DFT results

V₇Ir₉ [No. 139]
functional: GGA-PBE
formation enthalpy: -0.5 eV per atom

Hf3Ir5B2 [P4/mbm]
functional: GGA-PBE
ρ_calc: 17.23 g/cm3
energy relative to the most stable decomposition products: 89 meV/atom
cohesive energy Ec: 7.65 eV per atom
density of states at the Fermi level: 0.29 per eV per atom

UCoP₂ [No. 129]
functional: r²SCAN
net magnetic moment μ: 0.7 μ_B/atom

K₂Mn₃Br₂Cl₆ [No. 166]
functional: r2SCAN+U+rVV10
remark: the magnetic order is undecided
net magnetic moment μ: 0.0 μ_B/atom

Li2(ClO2)(ClO4) [Pmn21]
functional: G0W0 with the Bethe-Salpeter equation (from r2SCAN)
remark: estimated for the indirect exciton, with the direct one at 4.18 eV
theoretical optical band gap (G0W0-BSE): 4.02 eV

Li5Fe3F12 [P1]
functional: r2SCAN+U
ρ_calc: 3.42 g/cm3
energy relative to the most stable decomposition products: 29 meV/atom

MnPdF₆ [No. 148]
functional: r²SCAN
ρ_calc: 4.70 g/cm3
energy relative to the most stable decomposition products: -65 meV/atom
cohesive energy Ec: 3.79 eV per atom

Sc₂V₅O₈ [No. 3]
functional: r2SCAN+U
atomic volume: 11 Å³ per atom

CaNi₄As₄ [No. 123]
functional: r2SCAN+rVV10
formation enthalpy: -0.4 eV per atom

MnRuO₄ [No. 88], element: Ru
functional: PBEsol+U+V
average U value from linear response theory: 5.86 eV
mean linear-response V (metal–ligand): 1.50 eV
d-orbital contribution to the valence band maximum from PBEsol+U+V: 17 %

CdRuBr₆ [No. 5]
functional: r2SCAN+rVV10
atomic volume: 29 Å³ per atom

MoPt₃ [No. 221]
functional: GGA-PBE
theoretical band gap: 0.0 eV